Calculated properties

| Crystal | Space group | Case | Theory | Remark | Result | expt. |
|---|---|---|---|---|---|---|
| orthorhombic SnGeN$_2$ | Ima2 | (010) surface, thickness t = 3.9 Å | DFT (PBE) | - | electron affinity 4.04 eV | - |
| hexagonal Zn$_3$LaSi$_2$ | P6/mmm | - | revTPSS | - | density of states within about 0.4 eV of the Fermi level 0.452 states/eV per atom | - |
| rhombohedral In$_5$As$_2$Sb$_3$ | R3m | - | DFT (PBEsol) | - | formation energy -0.10 eV/atom | - |
| monoclinic GaAlAs$_2$ | Cm | (010) surface, thickness t = 11.9 Å | DFT (r2SCAN) | - | electron affinity 3.81 eV | - |
| wurtzite AlAs | P63mc | (10-10) surface, 10.4 Å film | HSE06@PBE | - | ionization energy 5.76 eV | AlAs (F-43m): ionisation energy = 6 eV |
| GeSi3 | P21/m | - | DFT-LDA | - | calculated widest gap near the Fermi level 0.327 eV; calculated gap between filled and empty levels 0.327 eV | - |
| tetragonal Ti$_2$HfN$_2$O | I4mm | (110) surface, thickness t = 6.5 Å | DFT-LDA | - | surface energy 1.59 J/m2 | - |
| rhombohedral BiSbTe$_3$ | R3m | 2D sheet, 1L | rev-vdW-DF2 | - | calculated band gap 0.80 eV | - |
| GeSb$_2$Se$_2$Te$_2$ | - | V$_{\mathrm{Ge}}^{0}$ defect in a sheet, cell size N$_{atoms}$ = 28 | DFT (PBE) | doubtful | ionization energy 5.69 eV | - |
| TaMoS2Se2 | P-6m2 | neutral Ta vacancy, 24-atom cell, from the pure elements | PET-OMAD-S (machine-learned potential) | doubtful: it includes the strain energy of another functional's geometry | formation energy 5.60 eV | - |
| tetragonal Ca$_2$Rb$_4$CsAs$_3$ | I4/mmm | (100) surface, thickness t = 5.5 Å | DFT (PBE) | - | surface energy 0.19 J/m2 | - |
| GaP | - | (110) surface, thickness t = 3.8 Å | DFT (PBE) | - | electron affinity 3.71 eV | electron affinity = 3.45 eV (single crystal, (110) face, cleaved surface, approximate preliminary value, photoemission) |
| CoCr$_3$S$_4$Br$_4$ | - | 2D sheet | DFT (PBEsol) | doubtful: it includes the strain energy of another functional's geometry | formation energy -0.70 eV/atom | - |
| monoclinic NiPtFe$_2$ | C2/m | - | DFT (PBE) | - | density of states within about 0.2 eV of the Fermi level 0.851 states/eV per atom; mean Fermi velocity 3.151 10⁵ m/s; spin polarisation near the Fermi level -59.57 %; largest spin moment on one atom 2.788 μB | - |
| tetragonal GaPO$_4$ | I$\bar{4}$ | (100) surface, thickness t = 9.9 Å | WC | - | ionization energy 8.52 eV | - |
| monoclinic Zn$_2$Ga$_2$InAlO$_8$ | Pm | - | PBE+D3(BJ) | doubtful | hole mass (harmonic mean over directions) 1.158 m_e | - |
| monoclinic TiZrO$_4$ | C2/m | (100) surface, thickness t = 15.2 Å | DFT (PBEsol) | - | electron affinity 4.09 eV | - |
| thortveitite-type Mg$_2$P$_2$O$_7$ | - | V$_{\mathrm{O}}^{0}$ defect (site 2 of 3), 33-site supercell, all Δμ = 0 relative to the elemental phases | MACE-MPA-0 (machine-learned potential) | - | formation energy 4.14 eV | - |
| cubic CoHfSi | F$\bar{4}$3m | (110) surface, thickness t = 8.2 Å | DFT (PBE) | - | surface energy 1.69 J/m2 | - |
| Cd3ZnSe2Te2 | Cm | (010) surface, 8.9 Å film | DFT (PBE) | - | surface energy 0.19 J/m2 | - |
| IrRh4Al5 | P4/m | Sn substituting for Al (next to 8 Rh), 1 in 15 | DFT (PBEsol) | - | lattice constant a 6.704 Å; lattice constant c 2.989 Å; mean distance from the doped site to its 8 nearest neighbours 2.637 Å; change in volume per atom 1.928 % | - |
| tetragonal Al$_2$NiRu | P4/mmm | (110) surface, thickness t = 4.2 Å | DFT (PBE) | doubtful: it includes the strain energy of another functional's geometry | surface energy 2.04 J/m2 | - |
| trigonal GaInCu$_2$O$_4$ | P$\bar{3}$m1 | - | MACE-MPA-0+D3(BJ) (machine-learned potential) | - | bulk modulus 132 GPa | - |
| monoclinic ZrSSe | C2/m | 2D sheet, N = 2 layers | r2SCAN+D3(BJ) | - | electron affinity 5.30 eV | - |
| cubic Pd | Fd$\bar{3}$m | - | DFT (r2SCAN) | - | lattice constant a 7.244 Å; density 11.16 g/cm³; mean distance to the nearest neighbour 2.708 Å; shortest distance between two atoms 2.561 Å | Pd (cubic, Fm-3m): density = 12.02 g/cm³ (293 K) |
| rhombohedral Sc$_2$O$_3$ | R$\bar{3}$ | - | SCAN | - | calculated band gap 4.70 eV | Sc2O3 (Ia-3): band gap = 6.0 eV (approximate) |
| tetragonal Sc$_2$AsPO$_8$ | I$\bar{4}$m2 | - | DFT (r2SCAN) | - | longitudinal speed of sound in a polycrystal 8.196 km/s; transverse speed of sound in a polycrystal 4.451 km/s; elastic Debye temperature 664.3 K | - |
| Cu3Al | P21/m | - | DFT (PBEsol) | - | lattice constant a 4.254 Å; lattice constant b 2.728 Å; lattice constant c 8.622 Å; density 7.437 g/cm³; mean distance to the nearest neighbour 2.499 Å; β of the conventional cell 103.8 ° | - |
| defect chalcopyrite ZnGa2S4 | I-4 | Cl substituting for S, 1 in 20 | DFT (r2SCAN) | - | net spin moment of the cell 1 μB; largest spin moment on one atom 0.215 μB | - |
| B1 NbC | - | (001) surface, thickness t = 17.9 Å | DFT (PBEsol) | doubtful: it includes the strain energy of another functional's geometry | surface energy 1.71 J/m2 | NbC (Fm-3m): mean surface energy = 2.35 J/m² |
| tetragonal W$_2$B | I4/mcm | Ta$_{\mathrm{W}}$ defect, 1 in every 16 substituted | r2SCAN+SOC | doubtful: it includes the strain energy of another functional's geometry | substitution energy -0.65 eV | - |
| monoclinic W$_3$TaS$_8$ | Cm | - | r2SCAN+rVV10 | - | calculated band gap 0.00 eV | - |